DFT results

compound	space group	case	functional	remark	substitution energy E_sub [eV]
stannite Cu2HgSnSe4	-	Pb_{Sn} defect, substitution level 1/5	PET-OMat-S (machine-learned potential)	-	0.53
Au	Im-3m	Sb_{Au} defect, substitution level 1/32	HSE06	doubtful: it includes the strain energy of another functional's geometry	0.33
InGa2Al4N7	R3m	S_{N} defect (site 5 of 7), substitution level 1/21	r²SCAN	-	2.54
NaAuGe	Imm2	Pd substituting for Au, 1 in 8	r²SCAN	-	0.09
Zr3Mo3N4	R32	Hf_{Zr} defect, substitution level 1/12	r²SCAN+rVV10+SOC	doubtful: it includes the strain energy of another functional's geometry	0.10
Hf2InN	R-3m	C_{N} defect, substitution level 1/7	rMS-RPBEl	doubtful: it includes the strain energy of another functional's geometry	0.65
CaScTiPt2	I-4m2	Nb_{Sc} defect, substitution level 1/5	BEEF-vdW	doubtful: it includes the strain energy of another functional's geometry	1.38
Ca2MoN3	P-1	C_{N} defect (site 2 of 3), substitution level 1/18	r²SCAN+rVV10	doubtful: it includes the strain energy of another functional's geometry	2.30
ScCu9Ga2	R-3m	In_{Ga} defect, substitution level 1/8	PBEsol	-	-0.09
ScCd3InO6	R3m	Na_{Cd} defect (site 2 of 3), substitution level 1/12	MACE-MPA-0 (machine-learned potential)	-	0.18
δ-HfN	-	Zr_{Hf} defect, substitution level 1/27	PBEsol	-	-0.15
Cd3Ga2HfO8	P1	Cu_{Cd} defect (site 3 of 3), substitution level 1/6	PBEsol	doubtful: it relaxed to a cell whose proportions differ from the given one's by over 8%	1.42
Ba2Ag5BiS6	C2/m	P_{S} defect (next to 1 Ag, 3 Ba and 2 Bi), substitution level 1/18	r²SCAN	-	2.23
Sr3TiO5	I4/mcm	Rb_{Sr} defect (10-fold site), substitution level 1/12	SevenNet-l3i5 (machine-learned potential)	-	2.84
Sc3CoIn	P63/mmc	Ni_{Co} defect, substitution level 1/6	r²SCAN+rVV10	-	-0.41
wurtzite InN	P63mc	Cl substituting for N, 1 in 18	PET-MAD-S 1.6 (machine-learned potential)	-	-0.36